DFT results

formula	symmetry	functional	result
Pt5TlAs	P4/mmm	r2SCAN	states at the Fermi level 0.17 per eV per atom
Li2LaAlH8	P-1	r2SCAN	hole mass (at 21° from [11−1]) 0.52 m_e; hole mass (at 19° from [1−10]) 0.79 m_e; hole mass (at 16° from c) 2.0 m_e
vivianite (Fe3(PO4)2·8H2O)	-	r2SCAN+U+rVV10	mean Bader charge (Fe) 1.53 e; mean Bader charge (H) 0.63 e; mean Bader charge (P) 3.86 e; mean Bader charge (O) -1.40 e
NaAgMnTe2	P3m1	r2SCAN+rVV10	distance to the next valence band of its spin 0.01 eV
C26H32F2S2	P-1	r2SCAN+rVV10	electron mass (at 4° from a) 1.6 m_e; electron mass (at 10° from the normal to the ac plane) 6.6 m_e
Nb5Rh6Au	Immm	r2SCAN	interband ε2 (3 eV) 24; interband ε2 (5 eV) 11
Pr2Ge2O7	P1	r2SCAN shifted to the HSE06 gap	refractive index at 589 nm (at 49° from b) 1.87; refractive index at 589 nm (at 40° from c) 1.87; refractive index at 589 nm (at 38° from a) 1.91
Ti3Ni2Ga4	C2/m	r2SCAN	electrons per atom (filled shells, Ga 4p) 2.5; band centre from the Fermi level (filled shells, Ga 4p) -3.45 eV
TiRh5Ga2	I4/mmm	r2SCAN	reflectance (450 nm) 67 %; reflectance (550 nm) 63 %; reflectance (633 nm) 62 %; reflectance (650 nm) 63 %
Ba2SnS4	Pna21	r2SCAN+rVV10	distance to the next valence band 0.00 eV
Al2GeBr8	C2/m	r2SCAN+rVV10	volume 31.8 Å³ per atom
C2H8AsNO3	P21	r2SCAN+rVV10	hole mass (along a) 1.5 m_e; hole mass (along b) 19 m_e; hole mass (along c) 21 m_e